First-principles data

BiIn<sub>7</sub>Sb<sub>2</sub>Te<sub>6</sub> [P3m1] | HSE06 hybrid DFT | computed band-gap energy: 0.23 eV
Ba3Sr2Ge2N6 [C2/c] | r2SCAN with the gap of HSE06, with independent particles | optical constant k of the film at 193 nm: 1.26 | n<sub>film</sub>(193 nm): 2.32
AgAuSb<sub>2</sub>Te<sub>2</sub> [Cc], temperature: 300 | Boltzmann equation in r2SCAN+rVV10 | BTE-calculated mean phonon thermal conductivity κ<sub>ph</sub> at 300 K using the r²SCAN functional: 1.50 W m-1 K-1 | lowest directional κ<sub>L</sub> at 300 K (r2SCAN, phonon BTE): 0.90 W m-1 K-1 | lattice thermal conductivity anisotropy ratio κ<sub>max</sub>/κ<sub>min</sub> at 300 K (BTE, r2SCAN): 2.08 | ⟨Γ/ω⟩ (phonon BTE, r2SCAN, 300 K): 1.68 % | r2SCAN BTE coherent share of κ<sub>lat</sub> at 300 K: 4.43 %
BBe<sub>2</sub>GaO<sub>5</sub> [Imma] | r2SCAN meta-GGA | bulk modulus B: 200 GPa
monoclinic O<sub>4</sub>WZn | r2SCANh | total magnetic moment per atom: 0.00 μB per atom
Cu<sub>2</sub>InLa<sub>2</sub> [P4/mbm] | anisotropic Eliashberg theory in r2SCAN | r2SCAN superconducting critical temperature from the anisotropic Eliashberg equations: 2.2 K
wurtzite SZn, wavelength: 355, thickness: 2000, diameter: 50, bias: 3, gap: HSE06, bands: semilocal, hole mobility: 280 | HSE06, without spin-orbit coupling (remark: with an input set by hand) | computed energy gap of the photodiode's absorbing layer: 3.53 eV
CaIn<sub>2</sub>Se<sub>4</sub> [Cccm] | HSE06 hybrid DFT | computed band-gap energy: 2.47 eV
MnO<sub>4</sub>Pd [P2/m] | r2SCAN+U | atomic volume: 9.8 Å^3/atom
KTl3Cu4O4 [C2], temperature: 300, bands: hse06, carriers: holes, doping: 19 | AMSET without the carriers' screening of phonons (r2SCAN's bands fitted to HSE06's, with spin-orbit coupling) | p-type Seebeck coefficient S (10¹⁹ cm⁻³, 300 K, AMSET): 456 uV/K | (S²σ)_max for hole doping (AMSET, T = 300 K): 2.7 μW/(cm K²) | AMSET best-axis power factor S²σ at optimal hole doping at 300 K: 4.3 μW/(cm K²) | ratio of the maximum p-type power factor along the best axis to the worst-axis power factor at the same carrier concentration (AMSET, 300 K): 2.5 | maximum p-type thermoelectric figure of merit at 300 K (assumed κ<sub>L</sub>): 0.08
As<sub>4</sub>Ga<sub>2</sub>SnZn [I-4] | HSE06 hybrid DFT | computed band-gap energy: 0.95 eV
Ca<sub>3</sub>O<sub>4</sub>Y [P-31m] | r2SCAN meta-GGA | modulus of elasticity in shear: 56 GPa | Young modulus: 137 GPa